Calculated properties

According to rev-vdW-DF2, CdSiSe2 (space group P-6m2) (-1% uniaxial strain along [0001]) has a V/N of 26.2 A^3/atom. At the DFT-r2SCAN level, CuAgZr$_4$ (space group C2/m, no. 12) (+1.5% [010] uniaxial strain) shows a V/N of 20.4 A^3/atom. According to DFT-PBE, Pt$_2$Fe$_7$La$_3$ (space group R-3m, no. 166) has a V/N of 17.3 A^3/atom. At the SevenNet-0 (machine-learned potential) level, ordered Hf$_{0.5}$Zr$_{0.5}$C (space group R-3m, no. 166) shows a V/N of 12.9 A^3/atom. At the DFT (LDA) level, hexagonal BiNa$_3$ (space group P6$_3$/mmc, no. 194) shows a V/N of 28.9 A^3/atom. According to DFT-PBEsol, ordered GaP$_{0.5}$Sb$_{0.5}$ (space group P3m1, no. 156) has a V/N of 24.1 A^3/atom. According to DFT-PBEsol, ordered PbGe$_{2.5}$Si$_{2.5}$ (space group P3m1, no. 156) ((0001) biaxial strain, ε = -0.8%) has a V/N of 23.8 A^3/atom. At the DFT-PBEsol level, SrCaZr2O6 (space group P4mm) shows a V/N of 14.1 A^3/atom.